Calculated properties

compound	symmetry	case	method	result
Zr3NbTi4Si8	Pmm2	+0.8% biaxial strain parallel to (001)	DFT-PBE	DOS within ~0.4 eV of EF 0.580 states/eV per atom; strain energy per atom 1.478 meV per atom; avg. in-plane stress (+ = tension) 1.827 GPa
Sb2SeTe2	-	two-dimensional crystal, +3% in-plane biaxial strain	PBE+D3(BJ)	calculated minimum direct band gap 0.830 eV